Computed values

formula; space group; functional; remark; E_form [eV per atom]; observed
Ga2GeBi; I-42d; r2SCAN+SOC; doubtful: it includes the strain energy of another functional's geometry; 0.06; -
NbSnTeS2Se; Cm; HSE06+D3(BJ); doubtful: it includes the strain energy of another functional's geometry; -0.57; -
intermetallic Ti3Ru4Al; I4/mmm; HSE06; doubtful: it includes the strain energy of another functional's geometry; -1.04; -
LaYPS; R3m; r2SCAN+D3(BJ)+SOC; doubtful: it includes the strain energy of another functional's geometry; -2.23; -
Ag2GeTe3; Cc; GGA-PBEsol; -; -0.02; -
intermetallic BaZnIn; C2/m; OFR2; doubtful: it includes the strain energy of another functional's geometry; -0.39; -
Ba5AgZn4; P4/mmm; GGA-PBEsol; -; -0.14; -
ordered Ta0.75Nb0.25Pt3; Fmm2; PET-OMat-S (machine-learned potential); -; -0.72; -
AgSbS; Pnma; r2SCAN+D3(BJ)-ATM; -; -0.15; -
barium strontium vanadium oxide (Ba3SrV2O8); Amm2; vdW-DF; doubtful: it includes the strain energy of another functional's geometry; -3.00; -
sodium yttrium scandium selenide (Na2YScSe4); P2/m; r2SCAN+D3(BJ); -; -1.94; -
CaMgGa2; Fm-3m; MS2; -; -0.31; -
intermetallic CuPt7Au; Imm2; GGA-PBEsol; -; -0.01; -
rubidium gold cadmium sulfide (RbAuCdS2); Pcca; GGA-PBEsol; -; -0.70; -
nickel copper selenide (Ni4CuSe8); F-43m; HSE06; doubtful: it includes the strain energy of another functional's geometry; -0.31; -
BaSc2As2; I4/mmm; vdW-DF-cx; doubtful: it includes the strain energy of another functional's geometry; -1.18; -
Fe4P2O11; P-1; GGA-PBEsol; not the ground state; -1.65; -
Cs3KAg2SbAs; Pm; r2SCAN+SOC; -; -0.49; -
Ga2Al2Te3Se3; P1; r²SCAN; -; -0.63; -
Ga3BNP3; Cm; r²SCAN; -; -0.37; -
Ru2CoNiGe4; Cm; HSE06; doubtful: it includes the strain energy of another functional's geometry; -0.20; -
Zr3Ti3GaSb2; P-62m; AM05; doubtful: it includes the strain energy of another functional's geometry; -0.68; -
Au5Sn; C2/m; r²SCAN; -; 0.00; Au5Sn (ζ′, hcp, R32): formation enthalpy = -34.8 kJ/mol, or -0.0601 eV/atom
V4Rh4Co; I4/mmm; GGA-PBEsol; -; -0.30; -